Within r2SCAN meta-GGA, RbK2AgO2 (rubidium potassium silver oxide) [Pnnm, No. 58] is found to have an O 2p orbital occupancy per atom of 5.3 and an O 2p-band center vs. VBM (occupied states) of -1.11 eV.
Within r2SCAN meta-GGA, Sc6MgAg5 [Immm] is found to have a Sc 3d orbital occupancy per atom of 1.9, an occupied Sc 3d band center relative to the Fermi level of -1.59 eV, an Ag 4d orbital occupancy per atom of 9.7 and an occupied Ag 4d band center relative to the Fermi level of -5.33 eV.
Within r2SCAN+rVV10, C36H36N2O3Zn [C2, No. 5] is found to have a N 2p orbital occupancy per atom of 3.8, a N 2p-band center vs. VBM (occupied states) of -4.38 eV, a H 1s orbital occupancy per atom of 0.7, a H 1s-band center vs. VBM (occupied states) of -5.70 eV, a Zn 3d orbital occupancy per atom of 9.9 and a Zn 3d-band center vs. VBM (occupied states) of -5.09 eV.
BaRu2P2 (barium ruthenium phosphide) [I4/mmm, No. 139] was studied in r2SCAN meta-GGA, where its Ba 5p orbital occupancy per atom equals 6.0, its occupied Ba 5p band center relative to the Fermi level equals -13.94 eV, its Ru 4d orbital occupancy per atom equals 7.5, its occupied Ru 4d band center relative to the Fermi level equals -2.90 eV, its P 3p orbital occupancy per atom equals 3.7 and its occupied P 3p band center relative to the Fermi level equals -4.33 eV.
La2RhIr4Ge3 (lanthanum rhodium iridium germanide) [P-4m2, No. 115] was studied in r2SCAN meta-GGA, where its La 5d orbital occupancy per atom equals 2.1, its occupied La 5d band center relative to the Fermi level equals -2.92 eV, its La 4f orbital occupancy per atom equals 0.2, its occupied La 4f band center relative to the Fermi level equals -2.14 eV, its Rh 4d orbital occupancy per atom equals 8.2 and its occupied Rh 4d band center relative to the Fermi level equals -2.92 eV.
Within r2SCAN+rVV10, La7CoCl12 [R-3] is found to have a La 5d orbital occupancy per atom of 1.8, a La 5d-band center vs. VBM (occupied states) of -3.10 eV, a La 4f orbital occupancy per atom of 0.2, a La 4f-band center vs. VBM (occupied states) of -3.09 eV, a Co 3d orbital occupancy per atom of 7.7 and a Co 3d-band center vs. VBM (occupied states) of -1.88 eV.
Within r2SCAN meta-GGA, intermetallic YZnGa2Al [I-4m2, No. 119] is found to have an Y 4d orbital occupancy per atom of 2.2, an occupied Y 4d band center relative to the Fermi level of -2.74 eV, a Zn 3d orbital occupancy per atom of 9.9, an occupied Zn 3d band center relative to the Fermi level of -8.21 eV, a Ga 4s orbital occupancy per atom of 1.1 and an occupied Ga 4s band center relative to the Fermi level of -7.78 eV.
Zr5SnSb3 [P63/mcm] was studied in r2SCAN meta-GGA, where its Sb 5s orbital occupancy per atom equals 1.5, its occupied Sb 5s band center relative to the Fermi level equals -10.49 eV, its Sb 5p orbital occupancy per atom equals 3.5 and its occupied Sb 5p band center relative to the Fermi level equals -3.93 eV.
Ca2Ni3PtGe4 (calcium nickel platinum germanide) [P-4m2, No. 115] was studied in r2SCAN meta-GGA, where its Ni 3d orbital occupancy per atom equals 8.9, its occupied Ni 3d band center relative to the Fermi level equals -2.15 eV, its Pt 5d orbital occupancy per atom equals 9.0, its occupied Pt 5d band center relative to the Fermi level equals -4.13 eV, its Ge 4s orbital occupancy per atom equals 1.5 and its occupied Ge 4s band center relative to the Fermi level equals -9.06 eV.
Within r2SCAN meta-GGA, BaZn3V2O8(OH)2 [R-3m, No. 166] is found to have a Ba 5p orbital occupancy per atom of 5.9, a Ba 5p-band center vs. VBM (occupied states) of -10.93 eV, a Zn 3d orbital occupancy per atom of 9.9, a Zn 3d-band center vs. VBM (occupied states) of -4.30 eV, a V 3d orbital occupancy per atom of 3.0 and a V 3d-band center vs. VBM (occupied states) of -3.33 eV.
Within r2SCAN+rVV10, C10H14Cl2N8O3 [P-1] is found to have a N 2p orbital occupancy per atom of 3.8, a N 2p-band center vs. VBM (occupied states) of -4.68 eV, a Cl 3p orbital occupancy per atom of 5.0 and a Cl 3p-band center vs. VBM (occupied states) of -3.09 eV.
Within r2SCAN+U, Be3Mn4Ge3O12Se [P-43n, No. 218] is found to have a Mn 3d orbital occupancy per atom of 5.2, a Mn 3d-band center vs. VBM (occupied states) of -2.20 eV, a Ge 4s orbital occupancy per atom of 0.5, a Ge 4s-band center vs. VBM (occupied states) of -8.11 eV, a Ge 4p orbital occupancy per atom of 1.0 and a Ge 4p-band center vs. VBM (occupied states) of -5.06 eV.
Within r2SCAN+U, Cs2NiIrO6 (cesium nickel iridium oxide) [P-3m1, No. 164] is found to have a Cs 5p orbital occupancy per atom of 6.0, a Cs 5p-band center vs. VBM (occupied states) of -6.56 eV, a Ni 3d orbital occupancy per atom of 8.0, a Ni 3d-band center vs. VBM (occupied states) of -3.92 eV, an Ir 5d orbital occupancy per atom of 6.1 and an Ir 5d-band center vs. VBM (occupied states) of -4.68 eV.
CsRb3K2I6 (cesium rubidium potassium iodide) [C2/m, No. 12] was studied in r2SCAN+rVV10, where its Cs 5p orbital occupancy per atom equals 6.0, its Cs 5p-band center vs. VBM (occupied states) equals -6.78 eV, its Rb 4p orbital occupancy per atom equals 6.0, its Rb 4p-band center vs. VBM (occupied states) equals -9.41 eV, its K 3p orbital occupancy per atom equals 6.0 and its K 3p-band center vs. VBM (occupied states) equals -12.30 eV.
Na7Co2O6 (sodium cobalt oxide) [Cc, No. 9] was studied in r2SCAN+U, where its Co 3d orbital occupancy per atom equals 7.0, its Co 3d-band center vs. VBM (occupied states) equals -4.24 eV, its O 2p orbital occupancy per atom equals 5.3 and its O 2p-band center vs. VBM (occupied states) equals -2.72 eV.
Within r2SCAN meta-GGA, CuInZrSeS2 [Cmcm, No. 63] is found to have a Cu 3d orbital occupancy per atom of 9.6, a Cu 3d-band center vs. VBM (occupied states) of -2.64 eV, an In 5s orbital occupancy per atom of 1.8, an In 5s-band center vs. VBM (occupied states) of -3.34 eV, an In 5p orbital occupancy per atom of 0.9 and a Zr 4d orbital occupancy per atom of 2.7.
TlAlF4 [I4/mcm] was studied in r2SCAN meta-GGA, where its Tl 6s orbital occupancy per atom equals 1.8, its Tl 6s-band center vs. VBM (occupied states) equals -1.78 eV, its Tl 6p orbital occupancy per atom equals 0.4, its Tl 6p-band center vs. VBM (occupied states) equals -3.27 eV, its Al 3p orbital occupancy per atom equals 0.5 and its Al 3p-band center vs. VBM (occupied states) equals -4.78 eV.
Y3Os4Ge13 (yttrium osmium germanide) [Pm-3n, No. 223] was studied in r2SCAN meta-GGA, where its Ge 4p orbital occupancy per atom equals 2.6 and its occupied Ge 4p band center relative to the Fermi level equals -3.51 eV.
intermetallic Ti4CoGa3 [P4/mmm, No. 123] was studied in r2SCAN meta-GGA, where its Ga 4p orbital occupancy per atom equals 2.4 and its occupied Ga 4p band center relative to the Fermi level equals -3.18 eV.
Within r2SCAN meta-GGA, intermetallic BaZn2Sn2 [I4/mmm, No. 139] is found to have a Ba 5p orbital occupancy per atom of 6.0, an occupied Ba 5p band center relative to the Fermi level of -13.86 eV, a Zn 3d orbital occupancy per atom of 10, an occupied Zn 3d band center relative to the Fermi level of -7.55 eV, a Sn 5s orbital occupancy per atom of 1.7 and an occupied Sn 5s band center relative to the Fermi level of -7.14 eV.
Within r2SCAN+rVV10, Sn2TeSe [Pmc2_1, No. 26] is found to have a Sn 5s orbital occupancy per atom of 1.8, a Sn 5s-band center vs. VBM (occupied states) of -6.14 eV, a Sn 5p orbital occupancy per atom of 1.9, a Te 5s orbital occupancy per atom of 1.8, a Te 5s-band center vs. VBM (occupied states) of -11.28 eV and a Te 5p orbital occupancy per atom of 4.3.
Within r2SCAN meta-GGA, BaPd2AsP [I4/mmm, No. 139] is found to have an As 4p orbital occupancy per atom of 3.9, an occupied As 4p band center relative to the Fermi level of -3.20 eV, a P 3p orbital occupancy per atom of 3.8 and an occupied P 3p band center relative to the Fermi level of -3.55 eV.
intermetallic Pd2Sn [P6_3/mmc, No. 194] was studied in r2SCAN meta-GGA, where its Pd 4d orbital occupancy per atom equals 9.4, its occupied Pd 4d band center relative to the Fermi level equals -3.17 eV, its Sn 5s orbital occupancy per atom equals 1.3, its occupied Sn 5s band center relative to the Fermi level equals -8.24 eV, its Sn 5p orbital occupancy per atom equals 2.6 and its occupied Sn 5p band center relative to the Fermi level equals -3.94 eV.
Within r2SCAN+rVV10, Y3InP [Pnma] is found to have a P 3p orbital occupancy per atom of 3.9 and an occupied P 3p band center relative to the Fermi level of -3.16 eV.
Within r2SCAN meta-GGA, intermetallic La2Pt4InAl3 [P-4m2, No. 115] is found to have a La 5d orbital occupancy per atom of 2.0, an occupied La 5d band center relative to the Fermi level of -2.67 eV, a La 4f orbital occupancy per atom of 0.2, an occupied La 4f band center relative to the Fermi level of -2.11 eV, a Pt 5d orbital occupancy per atom of 9.0 and an occupied Pt 5d band center relative to the Fermi level of -3.64 eV.
KNdP4O12 [P2_1, No. 4] was studied in r2SCAN meta-GGA, where its O 2p orbital occupancy per atom equals 5.0 and its O 2p-band center vs. VBM (occupied states) equals -2.78 eV.
CeOs2B2 (cerium osmium boride) [Fddd, No. 70] was studied in r2SCAN meta-GGA, where its B 2p orbital occupancy per atom equals 2.4 and its occupied B 2p band center relative to the Fermi level equals -3.79 eV.
Y2Te4O11 [C2/c, No. 15] was studied in r2SCAN meta-GGA, where its Y 4d orbital occupancy per atom equals 1.1, its Y 4d-band center vs. VBM (occupied states) equals -3.29 eV, its Te 5s orbital occupancy per atom equals 1.3, its Te 5s-band center vs. VBM (occupied states) equals -8.07 eV, its Te 5p orbital occupancy per atom equals 1.9 and its Te 5p-band center vs. VBM (occupied states) equals -4.28 eV.
LiNbBr6 [R-3] was studied in r2SCAN+rVV10, where its Nb 4d orbital occupancy per atom equals 3.6, its Br 4p orbital occupancy per atom equals 5.3 and its Br 4p-band center vs. VBM (occupied states) equals -1.79 eV.
HfCoCuSn [F-43m] was studied in r2SCAN meta-GGA, where its Hf 5d orbital occupancy per atom equals 3.4, its Hf 5d-band center vs. VBM (occupied states) equals -2.83 eV, its Co 3d orbital occupancy per atom equals 8.0, its Co 3d-band center vs. VBM (occupied states) equals -1.77 eV, its Cu 3d orbital occupancy per atom equals 9.7 and its Cu 3d-band center vs. VBM (occupied states) equals -3.85 eV.
Ba2MgAl [Cmcm] was studied in r2SCAN meta-GGA, where its Ba 5p orbital occupancy per atom equals 6.0, its occupied Ba 5p band center relative to the Fermi level equals -14.33 eV, its Al 3p orbital occupancy per atom equals 3.5 and its occupied Al 3p band center relative to the Fermi level equals -1.13 eV.
Within r2SCAN meta-GGA, RhPd4In5 [P4/mmm] is found to have a Rh 4d orbital occupancy per atom of 8.5, an occupied Rh 4d band center relative to the Fermi level of -2.47 eV, a Pd 4d orbital occupancy per atom of 9.4, an occupied Pd 4d band center relative to the Fermi level of -3.38 eV, an In 5s orbital occupancy per atom of 1.0 and an occupied In 5s band center relative to the Fermi level of -6.90 eV.